DFT-r2SCAN predicts that cubic SrTiO3 (Pm-3m) with Hf on 6.25% of the Ti sites (1.0×10²¹ cm⁻³) (periodic array of neutral dopants, at the undoped r2SCAN lattice, no spin-orbit coupling) (remark: not checked against measurements; forms that distort the whole host were lower) has a shift on doping of the lowest level into which the conduction band edge splits of 0.040 eV, a spectral weight of the lowest level into which the conduction band edge splits of 86 %, a shift on doping of the second-lowest level into which the conduction band edge splits of 0.268 eV and a spectral weight of the second-lowest level into which the conduction band edge splits of 12 %.

TASK on r2SCAN geometries predicts that heavily doped Si (Fd-3m) with Ti substituting for 1.56% of the host atoms (7.7×10²⁰ cm⁻³) (periodically repeated neutral dopants, lattice constants fixed at the undoped r2SCAN values, no SOC) (remark: not checked against measurements) has a shift on doping of the lowest level into which the conduction band edge splits of -0.130 eV, a spectral weight of the lowest level into which the conduction band edge splits of 57 %, a shift on doping of the second-lowest level into which the conduction band edge splits of 0.167 eV, a spectral weight of the second-lowest level into which the conduction band edge splits of 18 %, a shift on doping of the third-lowest level into which the conduction band edge splits of 0.343 eV and a spectral weight of the third-lowest level into which the conduction band edge splits of 13 %.

DFT-r2SCAN gives S-doped 4H-SiC (P6₃mc, 3.0×10²¹ cm⁻³, 6.25% of Si sites substituted) (periodic neutral impurity centers of C1h symmetry, pseudo-cubic site with a first shell of 4 C, pristine r2SCAN lattice vectors, non-SOC calculation) (remark: not checked against measurements) a shift on doping of the lowest level into which the conduction band edge splits of -0.278 eV, a spectral weight of the lowest level into which the conduction band edge splits of 24 %, a shift on doping of the second-lowest level into which the conduction band edge splits of -0.111 eV, a spectral weight of the second-lowest level into which the conduction band edge splits of 19 %, a shift on doping of the third-lowest level into which the conduction band edge splits of -0.060 eV and a spectral weight of the third-lowest level into which the conduction band edge splits of 25 %.

DFT-r2SCAN gives InP:N (F-43m, [N] = 1.2×10²¹ cm⁻³, 6.25% of the P sublattice) (periodically repeated neutral impurity, at the pure host's r2SCAN+rVV10 lattice constants, SOC not included) (remark: not checked against measurements) a shift on doping of the lowest level into which the conduction band edge splits of -0.592 eV, a spectral weight of the lowest level into which the conduction band edge splits of 78 %, a shift on doping of the second-lowest level into which the conduction band edge splits of 1.030 eV, a spectral weight of the second-lowest level into which the conduction band edge splits of 12 %, a shift on doping of the third-lowest level into which the conduction band edge splits of 1.628 eV and a spectral weight of the third-lowest level into which the conduction band edge splits of 7 %.

HSE06 on r2SCAN geometries gives O-doped cubic BN (F-43m) with 6.25% of the N sites substituted (5.3×10²¹ cm⁻³) (periodically repeated neutral dopants, lattice constants fixed at the undoped r2SCAN values, no SOC) (remark: not checked against measurements) a shift on doping of the lowest level into which the conduction band edge splits of -1.376 eV, a spectral weight of the lowest level into which the conduction band edge splits of 31 %, a shift on doping of the second-lowest level into which the conduction band edge splits of 0.181 eV and a spectral weight of the second-lowest level into which the conduction band edge splits of 66 %.

DFT-r2SCAN gives Te-substituted 4H-SiC (P63mc, dopant concentration 7.6×10²⁰ cm⁻³, 1.56% of C positions) (ordered neutral dopant array, h-type site with 4 silicon neighbours, undoped r2SCAN cell, mirror (m) site symmetry, no spin-orbit coupling) (remark: not checked against measurements; another form is close in energy, and other methods may prefer it) a shift on doping of the lowest level into which the conduction band edge splits of -0.926 eV, a spectral weight of the lowest level into which the conduction band edge splits of 13 %, a shift on doping of the second-lowest level into which the conduction band edge splits of -0.112 eV, a spectral weight of the second-lowest level into which the conduction band edge splits of 15 %, a shift on doping of the third-lowest level into which the conduction band edge splits of -0.022 eV and a spectral weight of the third-lowest level into which the conduction band edge splits of 59 %.

LAK on r2SCAN geometries gives BP:Sn (F-43m, [Sn] = 2.7×10²¹ cm⁻³, 6.25% of the B sublattice) (periodically repeated neutral dopants, lattice constants fixed at the undoped r2SCAN values, no SOC) (remark: not checked against measurements) a shift on doping of the lowest level into which the conduction band edge splits of -0.235 eV, a spectral weight of the lowest level into which the conduction band edge splits of 86 %, a shift on doping of the second-lowest level into which the conduction band edge splits of 0.409 eV and a spectral weight of the second-lowest level into which the conduction band edge splits of 8 %.

TASK on r2SCAN geometries gives β-Ga2O3 (C2/m) with As on 1.67% of the Ga sites (6.3×10²⁰ cm⁻³) (periodic array of neutral dopants, site beside 6 O, at the undoped r2SCAN lattice, site symmetry m, no spin-orbit coupling) (remark: not checked against measurements; another form is close in energy, and other methods may prefer it) a shift on doping of the lowest level into which the conduction band edge splits of -2.305 eV, a spectral weight of the lowest level into which the conduction band edge splits of 8 %, a shift on doping of the second-lowest level into which the conduction band edge splits of 0.133 eV and a spectral weight of the second-lowest level into which the conduction band edge splits of 91 %.